{"formula": "wurtzite GaN", "sg": "P63mc", "case": "B on Ga's site next to Cd on Ga's site, charge 0, spin 1/2, about C1 symmetry, nucleus: Ga with 4 N at 1.93 to 2.03 Å, 2.03 Å from the atom with the most spin", "xc": "r2SCAN on HSE06 geometries", "remark": "the isotropic part lacks core polarization; in a test radical the isotropic part was over 25% off the all-electron value", "A_iso(⁶⁹Ga) [MHz]": -85.1, "Ga-69 dipolar hyperfine constant A_dip (A∥ = A_iso + 2A_dip) [MHz]": 1.64}
{"formula": "monoclinic Ga2O3", "case": "Ca(Ga)–Ti(Ga) center, charge +1, spin 1/2, on the Ga site with 6 O at a mean 2.00 Å and the Ga site with 6 O at a mean 2.00 Å, about C1 symmetry, nucleus: Ga with 6 O at 1.93 to 2.07 Å, 2.07 Å from the atom with the most spin", "xc": "DD-PBE0 on HSE06 geometries", "remark": "the isotropic part lacks core polarization", "A_iso(⁶⁹Ga) [MHz]": -43.2, "Ga-69 dipolar hyperfine constant A_dip (A∥ = A_iso + 2A_dip) [MHz]": -0.55}